Computed values

compound; symmetry; system; theory; remark; result
MgScRhZn; F-43m; -; DFT (LDA); -; DOS within ~0.4 eV of E_F 0.625 states/eV per atom
PtSSe; C2/m; sheet, 2 layers; DFT (LDA); -; ionisation energy 5.6 eV
In4Ga4SSe7; P1; neutral Se vacancy (site 7 of 7), 32-atom cell; HISS+SOC; -; "computed largest energy gap near the Fermi level 1.093 eV; computed highest occupied to lowest unoccupied eigenvalue gap 1.093 eV"
AuSnBi; F-43m; neutral Bi-on-Au antisite, 24-atom supercell; r2SCAN+SOC; -; DOS within ~0.4 eV of E_F 0.378 states/eV per atom
Mg2CdZnO4; P4/mmm; neutral vacant Mg site (site 2 of 2), 32-atom supercell; DFT (LDA); doubtful; total magnetic moment per cell 0.000 Bohr magnetons
ZrMoAl6; P4/mmm; Hf on the Zr site, 1/4 substitution; DFT-r2SCAN; -; "unit-cell edge length a 3.854 Å; unit cell dimension c 8.599 Å; ⟨d_NN⟩ (dopant site, 12-fold coordination) 2.855 Å; lattice volume change on a per-atom basis -0.318 %"
Mg5In2Sn2; -; (001)-cut slab, roughly 12 angstroms thick, using the ordered phase's crystallographic axes, outermost indium atoms replaced by aluminum; DFT-PBEsol; -; work function φ 3.8 eV
CoCu2(110) slab; P2/m; film thickness 8.5 Å; DFT-PBEsol; -; total magnetic moment per atom 0.5 μ_B/atom
Fe5AgPt3Ni; Pmm2; -; GAM; doubtful: it includes the strain energy of another functional's geometry; formation energy from the elements 0.0 eV/atom
Pd5Au6; C2/m; Cu on the Pd site (next to 6 Au and 6 Pd), 1/15 substitution; optPBE-vdW; -; DOS within ~0.4 eV of E_F 0.729 states/eV per atom
Ca2MgO3; P-3m1; (11-20) surface, 6.5 Å film; rev-vdW-DF2; -; ionisation energy 4.2 eV
Mg2BiO4; I41/amd; neutral vacant O site, 28-atom supercell; DFT-HSE06; -; DOS within ~0.4 eV of E_F 0.172 states/eV per atom
Zr6AlAs2; -; (10-10)-cut slab, roughly 13 angstroms thick, using the ordered phase's crystallographic axes, outermost zirconium atoms replaced by titanium; DFT-PBEsol; -; total magnetic moment per atom 0.2 μ_B/atom
La2Rh2Au(110) slab; Cmmm; film thickness 7.6 Å; DFT-r2SCAN; -; DOS within ~0.2 eV of E_F 0.550 states/eV per atom
Ca2PdCuAl4; Amm2; neutral vacant Pd site, 32-atom supercell; rev-vdW-DF2; -; DOS within ~0.4 eV of E_F 0.403 states/eV per atom
Sr2Zn7Al; C222; -; HSE03; -; DOS within ~0.4 eV of E_F 0.438 states/eV per atom